Calculations on an O vacancy holding one H (charge 0; as H on metal; the missing O was bonded to 2 In and 1 Ga; nearest metals Ga at 1.9 Å, In at 2.3 Å, In at 2.4 Å, In at 2.9 Å and Ga at 3.2 Å) in underdense amorphous InGaZnO<sub>4</sub> of density 5.24 g/cm³ with LAK on r2SCAN geometries (remark: not checked against measurements; a learned potential made the glass; this form is never the stable one in HSE06) yield an rms EPR linewidth ΔB<sub>rms</sub> (whole pattern, In, Ga and H hyperfine structure) of 722.4 mT, a root-mean-square width of the entire electron spin resonance spectrum arising from indium, gallium and hydrogen hyperfine interactions (neglecting the nucleus that broadens it most) of 16.1 mT and a spin participation ratio (as a fraction of a cell of about 170 atoms) of 0.032.